* tetragonal Zn₃CuPd₄ (I4/mmm): r2SCAN (remark: elastically unstable) mass density 10.4 g cm⁻³